With PBEsol, we obtain for Ca4Pt4AlCd (#47) (1/1 superlattice) a formation energy per atom of -0.85 eV atom⁻¹.
Calculations on ZnAs2 (I4122) with optB88-vdW yield a formation energy per atom of -0.05 eV atom⁻¹. In the lab, ZnAs2 (P21/c) shows a formation enthalpy of -7.6 kcal/mol, or -0.11 eV/atom (298 K).
With r2SCAN+D3(BJ), we obtain for an atomically thin sheet of Po2Bi2S a formation energy per atom of -0.21 eV atom⁻¹.
With r2SCAN, we obtain for TaNi3Ga2 (#123) a formation energy per atom of -0.33 eV atom⁻¹.
Calculations on Pt2Ag (P-3m1) with revTPSS yield a formation energy per atom of 0.00 eV atom⁻¹.
With PET-OMAD-S (machine-learned potential), we obtain for AgAuIn4 (#164) (4/4 superlattice) a formation energy per atom of -0.03 eV atom⁻¹.
Calculations on RuIn2 (P4/mmm) with r2SCAN yield a formation energy per atom of -0.16 eV atom⁻¹.
Calculations on TiVB2 (#26) (2/2 superlattice) with r2SCAN yield a formation energy per atom of -0.89 eV atom⁻¹.